Calculated properties

B₂CsO₆Ta (#31), Hf replacing Ta, 1 in 4
functional: r2SCAN
net magnetic moment of the simulation cell (spin only): 1 μ_B
largest atomic spin magnetic moment: 0.757 μ_B